{"formula": "amorphous InGaZnO4 generated with a cooling rate of 270 K/ps", "case": "In atom (bonded to 5 O at 2.05 to 2.22 Å), defect-free, quenched sample 2", "xc": "HSE06 on r2SCAN geometries", "remark": "such values missed their lab check, which had only other elements; a learned potential made the glass; the sign means little, as η is near 1", "indium-115 quadrupolar coupling C_Q [MHz]": 252}